Computed values

Crystal	System	Theory	Remark	Result
an antiparallel bilayer of GeI2 sliding from AbC AcB to AbC BaC stacking	sites lettered from the bottom, anions in capitals	optB86b-vdW	not checked against measurements	in-plane lattice constant held at the single-layer value 4.215 Å; change in electrostatic potential difference across the slab (vacuum above minus vacuum below) -18.7 mV; switchable 2D sheet polarization (half the size of the change in dipole per area normal to the plane) 0.083 pC/m; 2D stiffness coefficient C11 of a single layer 26.5 N/m; 2D stiffness coefficient C12 of a single layer 6.6 N/m
a bilayer of MoSiGeN4 (N-Si-N-Mo-N-Ge-N from the bottom) on MoSi2N4 sliding from AbBcBbA BcCaCcB to AbBcBbA CaAbAaC stacking	sites lettered from the bottom, anions in capitals, strained to a common lattice	optB86b-vdW	not checked against measurements	lattice constant 2.927 Å; change in electrostatic potential difference across the slab (vacuum above minus vacuum below) -303.5 mV; switchable 2D sheet polarization (half the size of the change in dipole per area normal to the plane) 1.344 pC/m; peak interlayer shear stress (out of AbBcBbA BcCaCcB stacking) 494 MPa
WSSe/WSSe bilayer whose lower layer has its S side up and upper layer its S side down (Se-W-S then S-W-Se from the bottom), sliding from AbA BcB to AbA CaC	P_⊥ = 2 GPa, sites bottom → top, anions uppercase	rev-vdW-DF2	not checked against measurements	in-plane lattice constant held at the single-layer value 3.234 Å; change in electrostatic potential difference across the slab (vacuum above minus vacuum below) 207.9 mV; switchable 2D sheet polarization (half the size of the change in dipole per area normal to the plane) 0.920 pC/m; 2D stiffness coefficient C11 of a single layer 137.3 N/m; 2D stiffness coefficient C12 of a single layer 26.4 N/m
SnSSe (Se-Sn-S from the bottom) on PtSe2 bilayer as its top layer slides from the AbC AbC into the AbC BcA stacking	stacking written from the bottom layer up, anion sites capitalized, lattice mismatch fully accommodated by strain	LDA	not checked against measurements	lattice constant 3.687 Å; change in electrostatic potential difference across the slab (vacuum above minus vacuum below) -132.1 mV; switchable 2D sheet polarization (half the size of the change in dipole per area normal to the plane) 0.585 pC/m; sliding barrier relative to AbC BcA stacking 33.17 meV per unit cell; sliding barrier per area (out of AbC BcA stacking) 2.818 meV/Å²; sliding barrier out of AbC AbC stacking 28.29 meV per unit cell
bilayer of GaSe-type Ga2SeTe (Te-Ga-Ga-Se from the bottom) on SnSe2 sliding from AbC AccA to AbC BaaB stacking	stacking written from the bottom layer up, anion sites capitalized, lattice mismatch fully accommodated by strain	optB86b-vdW	not checked against measurements	lattice constant 3.883 Å
two parallel WSi2N4 layers sliding from AbBcBbA BcCaCcB to AbBcBbA CaAbAaC registry	P_⊥ = 2 GPa, sites bottom → top, anions uppercase	rev-vdW-DF2	not checked against measurements	in-plane lattice constant held at the single-layer value 2.909 Å; change in electrostatic potential difference across the slab (vacuum above minus vacuum below) -409.4 mV; switchable 2D sheet polarization (half the size of the change in dipole per area normal to the plane) 1.813 pC/m; maximum interlayer shear stress 766 MPa; 2D stiffness coefficient C11 of a single layer 558.6 N/m; 2D stiffness coefficient C12 of a single layer 156.1 N/m
a bilayer of α-In2Se3-type Ga2Te3 (fourfold side down) on α-In2Se3-type Ga2Te3 (fourfold side up) sliding from AcBbA BcCaB to AcBbA CaAbC stacking	sites lettered from the bottom, anions in capitals	LDA	not checked against measurements; a layer's own planes slip at some shifts, so it may keep its form only by symmetry	in-plane lattice constant held at the single-layer value 4.038 Å
an α-In2Se3-type monolayer of GaInSe2Te (Se-Ga-Te-In-Se from the bottom)	relaxed from a polar start, fourfold metal below and sixfold above	LDA	not checked against measurements; another form is lower than the polar one	lattice constant 3.951 Å
monolayer CuBiP2Se6 in the CuInP2S6 structure	upward dipole, relaxed starting from a polar structure	LDA	not checked against measurements; another form is lower than the polar one	lattice constant 6.436 Å; thickness between the outermost atomic planes 3.49 Å; vertical 2D polarization (up is positive) 2.88 pC/m; electrostatic potential offset of the upper vacuum from the lower vacuum 0.325 V